Calculated properties

amorphous oxide of In and Zn in the atomic ratio 1:5, O atom (neighbours Zn at 1.94 Å (which has 4 O), Zn at 2.02 Å (4 O), In at 2.11 Å (5 O), In at 2.31 Å (5 O); 2.4 Å from the defect) at an O vacancy (charge +2; the missing O was bonded to 2 In and 2 Zn; nearest metals Zn at 2.3 Å, Zn at 2.4 Å, In at 2.4 Å, In at 2.7 Å and Zn at 2.9 Å), smeared by 1 eV, energy axis anchored to the peak position measured for ZnO by r2SCAN with half a core hole (remark: not checked against measurements; a learned potential made the glass) -> absolute height of the 1st of 4 peaks in the oxygen K-edge absorption spectrum 1.18 Mb, σ_abs at O K-edge peak 2 of 4 1.06 Mb, O K-edge XANES intensity at the top of peak 3 of 4 (as a cross section) 0.69 Mb, O K-edge absorption cross section at the 4th of 4 peaks 0.55 Mb
hydroxylated α-cristobalite SiO2(101) (single silanols, 4.9 OH/nm²), O atom (in C9H24N3O3Zr; bonded to H and O) of the adsorbed product of the step O-Zr(NEtMe)3* + O3 → O-Zr(NEtMe)2(NMeCHMe-OOOH)* (earlier: Zr(NEtMe)4 binds at O-H and loses NEtMe as HNEtMe), 0.61 nm⁻² coverage by r2SCAN ΔSCF on r2SCAN+rVV10 geometries (remark: its lab check passed, but had no case like this; the product may have lower forms; less sure, as electrons probably drifted into a level that the hole pulls down) -> O 1s BE (vs. E_vac of the adsorbate-free surface, one-point calibration to experiment) 539.30 eV, O 1s relative binding energy (substrate line set to zero) 1.33 eV, final-state term of ΔE_B(O 1s) relative to the substrate peak -0.50 eV
a single Ge adatom on monolayer WS2 by transition-state theory on HSE06//r2SCAN+rVV10 with r2SCAN+rVV10's prefactor (remark: the same calculation in r2SCAN+rVV10 missed its lab check on barriers) -> rate constant k_hop(25 °C) per path, easiest direction 58000 s⁻¹, rate constant k_hop(100 °C) per path, easiest direction 1.6e+06 s⁻¹, rate constant k_hop(250 °C) per path, easiest direction 6.8e+07 s⁻¹, rate constant k_hop(400 °C) per path, easiest direction 5.5e+08 s⁻¹
CH3CH(CH3)OH* → CH3C(CH3)OH* + H* step on rhodium(111) carrying 2.5 preadsorbed N,N'-dimethylacetamidinate (Me-amd) ligands per nm², 1.57 nm² cell, Me-amd: N,N'-dimethylacetamidinate by harmonic transition-state theory on RPBE//rev-vdW-DF2 (remark: may be too fast, as any rise to the separated fragments isn't counted; the reactant is unbound in this method, so this means little) -> lg(k_fwd/s⁻¹) at 200 °C -5.4, lg(k_fwd/s⁻¹) at 300 °C -2.2, lg(k_fwd/s⁻¹) at 400 °C 0.0
O_i in a-In-Ga-O (In:Ga = 2:1), at a site where it rests at charge 0 as a peroxide ion, with O bonded to Ga at 2.14 Å, In at 2.24 Å, In at 2.44 Å, and O bonded to Ga at 2.05 Å, In at 2.23 Å, In at 2.40 Å, In at 2.63 Å by DFT (r2SCAN) (remark: a learned potential made the glass; not checked against measurements, and a related check on crystals missed; one site in one model) -> transition level ε(−2/0) measured from the VBM 0.43 eV
wurtzite AlN, Be dopant on an Al site complexed with the H interstitial (Be_Al–H_i), charge 0, atom: N with 1 H at 1.02 Å and 3 Al at 1.89 Å, 1.0 Å from the defect by DFT (r2SCAN) -> ground-state Bader charge of N -2.01 e, change in N Bader charge relative to the perfect crystal 0.39 e
nitrogen vacancy near the Si3N4/GaN(1-100) interface, 2.5 Å from interface 2 in a-Si3N4, coordinated by 3 Si by DFT (r2SCAN) (remark: one site in one model; not converged with the cell's size; the same calculation in HSE06 missed its lab check) -> effective correlation energy U for defect charge q = +2 -0.73 eV
aqueous-phase scission of the gallium–oxygen bond in GaF2(H2O)-OGa(OH)2(H2O) (a molecular model for Ga2O3) by H3PO4, pathway with the entering group first bound to the metal, at 1 M etchant with 3 more explicit waters by PBE0-D3(BJ)/SMD//B3LYP-D4 (remark: this method missed its lab check; the change with temperature is unreliable; the metal has fewer neighbors than in many solids, so may react far more easily than its film; the metal may hold too few waters; ωB97M-V's barriers on metals are below measured ones; forms with a further bridge, which can be much lower, were left out) -> log10 of the Eyring rate constant per bond (s⁻¹) at 80 °C and 1 M etchant 7.9, log10 of the Eyring rate constant per bond (s⁻¹) at 160 °C and 1 M etchant 8.7